DFT results

wurtzite aluminum nitride [#186], aluminum self-interstitial, charge 0, spin 1/2, about Cs symmetry, nucleus: Al with 3 N at 1.85 to 2.00 Å and 6 Al at 2.30 to 2.57 Å, part of the defect, 2.3 Å from the atom with the most spin
functional: HSE06
quadrupole coupling eQVzz/h of ²⁷Al: -23.5 MHz
field-gradient asymmetry η: 0.72
net spin on the atom (in its Voronoi cell): 0.165 electrons
net s spin on the atom (in its PAW sphere): -0.002 electrons
net p spin on the atom (in its PAW sphere): 0.038 electrons
net d spin on the atom (in its PAW sphere): 0.028 electrons

α-aluminum oxide [#167], carbon-on-oxygen substitution, charge -1, spin 1/2, about C2 symmetry, nucleus: Al with 6 O at 1.86 to 1.96 Å, 4.67 Å from the atom with the most spin, mean of 2 alike
functional: r²SCAN on HSE06 geometries
quadrupole coupling eQVzz/h of ²⁷Al: 1.58 MHz
net spin on the atom (in its Voronoi cell): 0.004 electrons